Simulation summary

formula & symmetry & system & method & result \\
\hline
tetragonal Be4HgS5 & I-4 & - & SevenNet-0 (machine-learned potential) & mean atomic volume 16 Å^3/atom \\
Sr2CuO2I & R-3m & -1.6% biaxial strain in the (0001) plane & HSE06 & mean atomic volume 24 Å^3/atom \\
tetragonal Al2NiRu2 & I4mm & ε_[001] = +1.2%, uniaxial & vdW-DF3-opt2 & theoretical Eg 0.0 eV \\
tetragonal BeTe2Zn & P-4m2 & +0.75% (001) biaxial strain & WC & mean atomic volume 25 Å^3/atom \\